Computed values

| crystal | system | method | remark | result |
|---|---|---|---|---|
| InGaZnO4 with an amorphous structure | O atom (bonded to 1 In, 1 Ga and 2 Zn; 3.48 Å from the defect) at interstitial H (charge +1; as a hydroxyl; nearest metals Ga at 2.4 Å, In at 2.5 Å, In at 2.7 Å, In at 2.9 Å and In at 3.0 Å) | DFT-r2SCAN | such values missed their lab check; a learned potential made the glass | ¹⁷O QCC (C_Q) 3.19 MHz; electric field gradient asymmetry parameter 0.23 |
| a-InGaZnO (In:Ga:Zn = 2:1:1) | O atom (bonded to 2 In and 1 Ga; 3.96 Å from the defect) at interstitial H (charge -1; as H on metal; nearest metals In at 1.9 Å, In at 1.9 Å, In at 2.9 Å, Zn at 3.3 Å and Ga at 3.4 Å) | HSE06 on r2SCAN geometries | such values missed their lab check; a learned potential made the glass; usually not the lowest form at this charge | ¹⁷O QCC (C_Q) 5.02 MHz |
| amorphous indium gallium oxide with an atomic In:Ga ratio of 1:2 | O atom (bonded to 1 In and 3 Ga; 2.34 Å from the defect) at an O vacancy holding one H (charge +1; as H on metal; the missing O was bonded to 1 In and 3 Ga; nearest metals Ga at 2.1 Å, Ga at 2.1 Å, In at 2.2 Å, Ga at 2.4 Å and Ga at 3.2 Å) | LAK on r2SCAN geometries | such values missed their lab check; a learned potential made the glass | ¹⁷O QCC (C_Q) 2.96 MHz |
| a-InGaZnO (In:Ga:Zn = 4:1:1) | O atom (bonded to 2 In and 1 Ga at 1.88 to 2.13 Å), defect-free, quenched sample 1 | LAK on r2SCAN geometries | such values missed their lab check; a learned potential made the glass | ¹⁷O QCC (C_Q) 4.16 MHz |
| a-InGaZnO (In:Ga:Zn = 1:3:2) | O atom (bonded to 1 In and 2 Ga; to 2 Ga and 1 Zn without the defect; 3.88 Å from the defect) at an O vacancy holding one H (charge -1; as H on metal; the missing O was bonded to 1 In, 1 Ga and 1 Zn; nearest metals Zn at 1.8 Å, In at 2.3 Å, Ga at 2.8 Å, Zn at 3.2 Å and Ga at 3.5 Å) | HSE06 on r2SCAN geometries | such values missed their lab check; a learned potential made the glass; metals trap two of the electrons, and in HSE06 such forms are almost never as stable as charge +1; includes a lasting rearrangement of the glass | ¹⁷O QCC (C_Q) 4.62 MHz |
| amorphous indium gallium oxide with an atomic In:Ga ratio of 3:1 | O atom (bonded to 4 In; 2.81 Å from the defect) at interstitial H (charge +1; as a hydroxyl; nearest metals In at 2.5 Å, In at 2.7 Å, In at 2.7 Å, In at 2.9 Å and In at 3.2 Å) | DFT-r2SCAN | such values missed their lab check; a learned potential made the glass | ¹⁷O QCC (C_Q) 3.93 MHz; electric field gradient asymmetry parameter 0.80 |
| a-InGaZnO (In:Ga:Zn = 4:2:3) | O atom (bonded to 2 In and 1 Ga; 3.00 Å from the defect) at interstitial H (charge +1; as a hydroxyl; nearest metals Zn at 2.5 Å, In at 2.6 Å, In at 2.9 Å, In at 3.1 Å and Ga at 3.2 Å) | DFT-r2SCAN | such values missed their lab check; a learned potential made the glass | ¹⁷O QCC (C_Q) 3.99 MHz; electric field gradient asymmetry parameter 0.35 |
| a-InGaZnO (In:Ga:Zn = 3:1:2) | O atom (bonded to 3 In and 1 Zn at 2.09 to 2.16 Å), defect-free, quenched sample 7 | HSE06 on r2SCAN geometries | such values missed their lab check; a learned potential made the glass | ¹⁷O QCC (C_Q) 3.24 MHz |
| amorphous In-Zn oxide (In:Zn = 1:3) | O atom (bonded to 2 In and 2 Zn at 2.00 to 2.16 Å), defect-free, quenched sample 3 | HSE06 on r2SCAN geometries | such values missed their lab check; a learned potential made the glass | ¹⁷O QCC (C_Q) 2.59 MHz |
| amorphous In-Ga-Zn oxide (In:Ga:Zn = 1:3:6) | O atom (bonded to 1 In and 2 Zn; 3.23 Å from the defect) at an O vacancy (charge 0; the missing O was bonded to 2 Ga and 1 Zn; nearest metals Ga at 1.3 Å, Ga at 1.3 Å, Zn at 3.0 Å, Zn at 3.0 Å and Zn at 3.5 Å) | LAK on r2SCAN geometries | such values missed their lab check; a learned potential made the glass; includes a lasting rearrangement of the glass | ¹⁷O QCC (C_Q) 4.50 MHz |
| amorphous indium gallium oxide with an atomic In:Ga ratio of 1:5 | O atom (bonded to 3 Ga; 3.76 Å from the defect) at interstitial H (charge -1; as a hydroxyl; nearest metals Ga at 2.4 Å, Ga at 2.7 Å, In at 2.7 Å, Ga at 2.9 Å and Ga at 3.6 Å) | DFT-r2SCAN | such values missed their lab check; a learned potential made the glass; metals trap two of the electrons, and in HSE06 such forms are almost never as stable as charge +1; includes a lasting rearrangement of the glass | ¹⁷O QCC (C_Q) 5.12 MHz; electric field gradient asymmetry parameter 0.51 |
| amorphous indium zinc oxide with an atomic In:Zn ratio of 1:1 | O atom (bonded to 1 In and 3 Zn; 3.51 Å from the defect) at interstitial H (charge -1; as a hydroxyl; nearest metals Zn at 2.4 Å, Zn at 2.4 Å, Zn at 2.5 Å, In at 2.7 Å and In at 3.0 Å) | HSE06 on r2SCAN geometries | such values missed their lab check; a learned potential made the glass; it may ionize in a larger cell; metals trap two of the electrons, and in HSE06 such forms are almost never as stable as charge +1 | ¹⁷O QCC (C_Q) 3.39 MHz |
| a-InGaZnO (In:Ga:Zn = 1:2:1) | O atom (bonded to 2 Ga and 1 Zn at 1.85 to 1.91 Å), defect-free, quenched sample 4 | LAK on r2SCAN geometries | such values missed their lab check; a learned potential made the glass | ¹⁷O QCC (C_Q) 5.52 MHz |
| a-InGaZnO (In:Ga:Zn = 5:1:6) | O atom (bonded to 2 In and 1 Zn; 2.69 Å from the defect) at an O vacancy holding one H (charge -1; as H on metal; the missing O was bonded to 1 In, 1 Ga and 1 Zn; nearest metals Ga at 1.8 Å, Zn at 2.1 Å, In at 2.7 Å, In at 3.0 Å and Zn at 3.0 Å) | LAK on r2SCAN geometries | such values missed their lab check; a learned potential made the glass; it may ionize in a larger cell; metals trap two of the electrons, and in HSE06 such forms are almost never as stable as charge +1; includes a lasting rearrangement of the glass | ¹⁷O QCC (C_Q) 4.88 MHz |
| amorphous Ga2O3 | O atom (bonded to 3 Ga; 2.43 Å from the defect) at an O vacancy holding one H (charge +1; as H on metal; the missing O was bonded to 4 Ga; nearest metals Ga at 1.8 Å, Ga at 2.1 Å, Ga at 2.2 Å, Ga at 2.3 Å and Ga at 3.4 Å) | LAK on r2SCAN geometries | such values missed their lab check; a learned potential made the glass; the sign means little, as η is near 1 | ¹⁷O QCC (C_Q) -4.61 MHz |
| In2O3 with an amorphous structure | O atom (bonded to 3 In; 3.96 Å from the defect) at an O vacancy holding two H (charge 0; as two H on metals; the missing O was bonded to 4 In; nearest metals In at 2.1 Å, In at 2.4 Å, In at 2.7 Å, In at 2.8 Å and In at 3.5 Å) | DFT-r2SCAN | such values missed their lab check; a learned potential made the glass; includes a lasting rearrangement of the glass | ¹⁷O QCC (C_Q) 4.76 MHz; electric field gradient asymmetry parameter 0.64 |